CoNiGeSi (P4mm), +3% (100) biaxial strain, out-of-plane dimension fixed | PBEsol | mean NN distance: 2.407 Å | minimum distance from Co to its nearest neighbors: 2.399 Å | maximum distance from Co to its first-shell neighbors: 2.778 Å
Sc2ZnSnO6 (P-6m2) | GW (G0W0@PBE) | theoretical bandgap: 1.7 eV
zinc-blende ZnSe (F-43m) | GW (G0W0@PBEsol) | theoretical bandgap: 2.0 eV; vs expt.: band gap 2.58 eV (298 K)
InAlAsCl (R3m) | r²SCAN | hole effective mass (harmonic mean over directions): 0.775 m₀